First-principles data

[r2SCAN] diamond cubic Si, Al_i migration, path: the lowest for long-range travel, charge +1 (remark: a rival form or path lies close; this method missed its lab check): migration volume ΔVm = ∂Em/∂P = 1.9 Å³, rate of change of the diffusion barrier with equibiaxial tensile strain in the (001) plane, lowest value over orientations = -17 meV/%, rate of change of the diffusion barrier with equibiaxial tensile strain in the (001) plane, highest value over orientations = -13 meV/%, minimum strain derivative of the migration barrier over orientations, uniaxial stress along [110] (tensile strain positive) = -51 meV/%, maximum strain derivative of the migration barrier over orientations, uniaxial stress along [110] (tensile strain positive) = 35 meV/%
[PBEsol] polar orthorhombic HfO2 (space group Pca21), Ca_i migration, path: the lowest for long-range travel along one line, charge +2 (remark: depends on the cell's size; a rival form or path lies close; not checked against measurements): migration volume ΔVm = ∂Em/∂P = 4.2 Å³, ∂Em/∂ε_biax in the (001) plane, tensile strain positive = -185 meV/%, strain sensitivity of the diffusion (migration) barrier, ∂Em/∂ε, uniaxial stress along [100], tension positive = -158 meV/%
[r2SCAN] argutite (GeO2), F_i migration, path: the lowest for long-range travel along one line, charge +1 (remark: a rival form or path lies close; not checked against measurements): migration volume ΔVm = ∂Em/∂P = -1.7 Å³, ∂Em/∂ε_biax in the (001) plane, tensile strain positive = 30 meV/%, minimum strain derivative of the migration barrier over orientations, uniaxial stress along [100] (tensile strain positive) = -5 meV/%, maximum strain derivative of the migration barrier over orientations, uniaxial stress along [100] (tensile strain positive) = 21 meV/%
[HSE06] 4H-SiC (space group P63mc), Ga_i migration, path: the lowest for long-range travel within one plane, charge +1 (remark: a rival form or path lies close; not checked against measurements): migration volume ΔVm = ∂Em/∂P = 1.9 Å³, ∂Em/∂ε_biax in the (001) plane, tensile strain positive = -13 meV/%, minimum strain derivative of the migration barrier over orientations, uniaxial stress along [100] (tensile strain positive) = -24 meV/%, maximum strain derivative of the migration barrier over orientations, uniaxial stress along [100] (tensile strain positive) = 25 meV/%
[PBEsol] MnP-type NiSi (space group Pnma), Ni-vacancy-assisted migration of Ni-site Zr, path: the lowest for long-range travel along one line (remark: a rival form or path lies close; not checked against measurements): migration volume ΔVm = ∂Em/∂P = 6.9 Å³, ∂Em/∂ε_biax in the (001) plane, tensile strain positive = -187 meV/%, strain sensitivity of the diffusion (migration) barrier, ∂Em/∂ε, uniaxial stress along [100], tension positive = -171 meV/%
[r2SCAN] C (space group Fd-3m), Ni migration by the interstitial mechanism, path: the lowest for long-range travel, charge 0 (remark: this method missed its lab check): migration volume ΔVm = ∂Em/∂P = -1.5 Å³, rate of change of the diffusion barrier with equibiaxial tensile strain in the (001) plane, lowest value over orientations = 71 meV/%, rate of change of the diffusion barrier with equibiaxial tensile strain in the (001) plane, highest value over orientations = 79 meV/%, minimum strain derivative of the migration barrier over orientations, uniaxial stress along [110] (tensile strain positive) = -124 meV/%, maximum strain derivative of the migration barrier over orientations, uniaxial stress along [110] (tensile strain positive) = 194 meV/%
[RPBE] Cu (space group Fm-3m), Ta migration by the vacancy mechanism, path: the lowest for long-range travel, on Cu's site, paired with a vacancy of Cu (remark: a rival form or path lies close; the same calculation in PBEsol missed its lab check): migration volume ΔVm = ∂Em/∂P = -0.5 Å³, rate of change of the diffusion barrier with equibiaxial tensile strain in the (111) plane, lowest value over orientations = -27 meV/%, rate of change of the diffusion barrier with equibiaxial tensile strain in the (111) plane, highest value over orientations = 37 meV/%, minimum strain derivative of the migration barrier over orientations, uniaxial stress along [100] (tensile strain positive) = -66 meV/%, maximum strain derivative of the migration barrier over orientations, uniaxial stress along [100] (tensile strain positive) = 34 meV/%
[r2SCAN] zinc-blende GaAs (space group F-43m), Ti migration by the interstitial mechanism, path: the lowest for long-range travel, charge +2 (remark: this method missed its lab check): migration volume ΔVm = ∂Em/∂P = 10.6 Å³, rate of change of the diffusion barrier with equibiaxial tensile strain in the (001) plane, lowest value over orientations = -68 meV/%, rate of change of the diffusion barrier with equibiaxial tensile strain in the (001) plane, highest value over orientations = -48 meV/%, minimum strain derivative of the migration barrier over orientations, uniaxial stress along [110] (tensile strain positive) = -44 meV/%, maximum strain derivative of the migration barrier over orientations, uniaxial stress along [110] (tensile strain positive) = -16 meV/%
[HSE06] c-In2O3, Cl_i migration, path: the lowest for long-range travel, charge +1 (remark: a rival form or path lies close; not checked against measurements): migration volume ΔVm = ∂Em/∂P = 0.6 Å³, rate of change of the diffusion barrier with equibiaxial tensile strain in the (001) plane, lowest value over orientations = -78 meV/%, rate of change of the diffusion barrier with equibiaxial tensile strain in the (001) plane, highest value over orientations = 95 meV/%, minimum strain derivative of the migration barrier over orientations, uniaxial stress along [110] (tensile strain positive) = -71 meV/%, maximum strain derivative of the migration barrier over orientations, uniaxial stress along [110] (tensile strain positive) = 62 meV/%